{"formula": "CH2CH2OH adsorbed on Ru(0001) precovered with 2.5 acac per nm²", "case": "1.59 nm² cell, acac: acetylacetonate", "xc": "rev-vdW-DF2", "remark": "this method missed its lab check on clean surfaces; the clean surface's cell may differ in width", "ΔE_ads relative to the clean surface (positive = weaker adsorption) [eV]": 0.49}
{"formula": "adsorbed BH2 on Ir(211) with preadsorbed F at 14.6 atoms/nm²", "case": "in-plane cell area 1.09 nm²", "xc": "RPBE//rev-vdW-DF2", "remark": "the same calculation in rev-vdW-DF2 missed its lab check on clean surfaces; the layer rearranges into a higher form than its reference, and a lower one may exist; an adsorbed state may be short-lived; the layer has a lower arrangement that the search missed", "ΔE_ads relative to the clean surface (positive = weaker adsorption) [eV]": 1.13}
{"formula": "MoO2F2 adsorbed on Mo(110) precovered with 10.7 NH per nm²", "case": "1.12 nm² cell", "xc": "RPBE//rev-vdW-DF2", "remark": "the same calculation in rev-vdW-DF2 missed its lab check on clean surfaces; the layer rearranges into a higher form than its reference, and a lower one may exist; it may split as it lands", "ΔE_ads relative to the clean surface (positive = weaker adsorption) [eV]": 1.69}
{"formula": "atomic oxygen adsorbed on rhodium (211) with oxygen preadsorbed at 7.9 atoms/nm²", "case": "in-plane cell area 1.78 nm²", "xc": "rev-vdW-DF2", "remark": "this method missed its lab check on clean surfaces; the layer rearranges into a higher form than its reference, and a lower one may exist; the clean surface's cell may differ in width", "ΔE_ads relative to the clean surface (positive = weaker adsorption) [eV]": 0.88}
{"formula": "SiH on the Si-terminated (110) surface of Mo3Si precovered with 8.9 C/nm²", "case": "in-plane cell area 1.35 nm²", "xc": "rev-vdW-DF2", "remark": "this method missed its lab check on clean surfaces; the surface itself rearranges; the layer rearranges into a higher form than its reference, and a lower one may exist; an adsorbed state may be short-lived; may include a further rebuilding of the surface", "ΔE_ads relative to the clean surface (positive = weaker adsorption) [eV]": 0.69}